LDA gives neutral interstitial hydrogen (H<sub>i</sub>) in trigonal TaMoSSe<sub>3</sub> (#156) (24-atom cell, from the pure elements) (remark: doubtful: it includes the strain energy of another functional's geometry) an E<sub>f</sub> of -0.98 eV.
LDA gives AlIn (P4/mmm) a volume of 20.6 Å^3/atom.
PBE gives ZrNbCN (P4/mmm) an electronic density of states near the Fermi level (within about 0.4 eV) of 0.377 states/eV per atom.
PBEsol predicts that orthorhombic Au<sub>2</sub>AgSn (#63) has a formation enthalpy of -0.10 eV/atom.
r²SCAN+D3(BJ) predicts that rhombohedral TiSn<sub>2</sub>S<sub>3</sub>Se<sub>3</sub> (#146) has a formation enthalpy of -0.75 eV/atom.
Experimentally, ZrO2 (phase not stated) has an electron affinity of 2.07 eV. PBE predicts that tetragonal ZrO<sub>2</sub>(100) surface (#137) (7.2 Å film) has an electron affinity (EA) of 2.56 eV.
PBEsol predicts that Li substituting for Ag (next to 8 Ag, 2 Au and 2 Sn) in AuAg9InSn (Pm) (1 in 18) has a lattice parameter a of 5.826 Å, a lattice parameter b of 4.089 Å, a c lattice constant of 9.212 Å, a mean dopant–neighbour distance over the 12 closest atoms of 2.889 Å and a relative change in volume per atom of -0.573 %.
PBEsol predicts that orthorhombic TiNiAl<sub>4</sub>(010) surface (#38) (7.8 Å film) has an E<sub>vac</sub> − E<sub>F</sub> of 4.27 eV.